Formula & Space group & Case & Method & Result \\
\hline
tetragonal Zn2SSe & I-42d & - & HSE06 hybrid DFT & lowest optical phonon at the zone centre (negative if imaginary) 80.36 cm⁻¹ \\
stannite-type CdCu2SiTe4 & - & uniaxial strain ε = -2% along [100] & PET-MAD-S 1.6 (machine-learned potential) & volume 27.9 Å³ per atom \\